Within r2SCAN, Ca2BiI in R-3m is found to have a density of 4.792 g/cm³, an average nearest-neighbor distance ⟨d_NN⟩ of 3.225 Å, a unit-cell edge length a of 4.690 Å, a unit-cell parameter c of 22.70 Å and a ⟨d⟩ from the Ca site to its 6 NNs of 3.313 Å.
ScNiGa in P-62m was studied in SevenNet-l3i5 (machine-learned potential), where its G_H equals 19.10 GPa, its Hill Young's modulus E_H equals 54.03 GPa, its c11 equals 130.0 GPa, its c12 equals 91.03 GPa, its c13 equals 99.64 GPa and its c33 equals 107.4 GPa.
SrCu4Ge3 in P4/mmm was studied in MACE-MPA-0 (machine-learned potential), where its c11 equals 143.4 GPa, its c12 equals 27.79 GPa, its c13 equals 56.61 GPa, its c33 equals 131.6 GPa and its c44 equals -3.22 GPa.
Within HSE06, NaLi3Au4Br8 in R-3m (+1.2% biaxial strain in the (0001) plane) is found to have a lattice strain perpendicular to the (0001) planes of -0.395 %.
CoNiGe2 in P21/m was studied in r2SCAN, where its average volume per atom equals 12.7 Å^3/atom.
Within vdW-DF2, Sr2TiNbO6 in I4/m is found to have a density of states N(E) averaged over approximately E_F ± 0.2 eV of 0.253 states/eV per atom.
chalcopyrite AgAlS2 in I-42d ((100) biaxial strain, ε = -2%) was studied in PBEsol+D3, where its E_strained − E_unstrained equals 3.364 meV per atom and its mean biaxial stress (tension positive) equals -1.328 GPa.
Ta3Cr5 in Cmmm (+3% uniaxial strain along [010], other dimensions held) was studied in PBEsol, where its density of states N(E) averaged over approximately E_F ± 0.2 eV equals 0.714 states/eV per atom, its E_strained − E_unstrained equals 12.36 meV per atom and its uniaxial stress (tension positive) equals 9.529 GPa.
ordered AlSb0.6As0.4 in C2 was studied in PBEsol, where its lowest optical-branch frequency at the BZ center (negative for an imaginary mode) equals 82.63 cm⁻¹, its direction-averaged optical dielectric constant equals 11.27 and its directionally averaged long-wavelength refractive index equals 3.356.
SrCr2NiF8 in Cmmm was studied in r2SCAN, where its density of states N(E) averaged over approximately E_F ± 0.4 eV equals 0.259 states/eV per atom, its spin polarisation near the Fermi level equals 9.62 % and its max. atomic spin moment m_s equals 3.547 Bohr magnetons.
Cs2NaNF6 in Fm-3m (at 9 GPa) was studied in PBEsol, where its calculated bandgap equals 2.91 eV.
Zr2AgNi3In2 in P-4m2 was studied in SOGGA11, where its average volume per atom equals 17.5 Å^3/atom.
Within r²SCAN+rVV10, Sc2TaMn in Imm2 is found to have a calculated bandgap of 0.00 eV.
Within PBEsol+DMFT, Ge2MnTe4 in R-3m (+1.5% biaxial strain in the (0001) plane) is found to have a largest persistent d-electron local moment in the paramagnet of 3.661 Bohr magnetons and a largest equal-time local magnetic moment of any d shell of 3.803 Bohr magnetons.
ZnSiO3 in Pnma was studied in N12-SX, where its calculated bandgap equals 6.07 eV.
Fe2Rh3Ge in P-3m1 was studied in MS1, where its density of states N(E) averaged over approximately E_F ± 0.4 eV equals 0.703 states/eV per atom, its spin polarisation near the Fermi level equals -52.80 % and its max. atomic spin moment m_s equals 3.270 Bohr magnetons.
Ag3Cu3P2S8 in P1 was studied in r2SCAN, where its average volume per atom equals 19.1 Å^3/atom.
Co3Pd2Ni in Imma was studied in PET-OMat-S (machine-learned potential) (remark: doubtful: it relaxed to a cell whose proportions differ from the given one's by over 8%; without LO-TO splitting), where its ω_max(Γ) equals 246 cm⁻¹.
Within r2SCAN, Mg3Ni2PdGa3 in P-6 (uniaxially strained by +2% along [11-20]) is found to have a unit-cell edge length a of 7.186 Å, a unit-cell parameter c of 2.989 Å, a density of 6.207 g/cm³, an average nearest-neighbor distance ⟨d_NN⟩ of 2.586 Å, a smallest first-neighbour distance of gallium of 2.506 Å and a d_max from Ga to its first coordination shell of 2.996 Å.
Mg4LaAl3 in P4/mmm ((100) biaxial strain, ε = -3%) was studied in TM, where its average volume per atom equals 22.5 Å^3/atom.
Ca4HgSn2 in R-3m was studied in PET-OMat-S (machine-learned potential), where its E_form equals -0.64 eV atom⁻¹.
SbOBr in P4/nmm ((001) biaxial strain, ε = +1.5%) was studied in OFR2, where its calculated bandgap equals 1.47 eV.
Within OFR2, TiSe2 in P63mc (at 3 GPa) (remark: doubtful: the average over energy may be far from the value at the Fermi level itself, and can even change the other way) is found to have a density of states N(E) averaged over approximately E_F ± 0.2 eV of 0.312 states/eV per atom.
C20H16Br2 in P-1 (+1.6% equibiaxial strain in (001), other strain components zero) was studied in DSH, where its calculated bandgap equals 5.70 eV.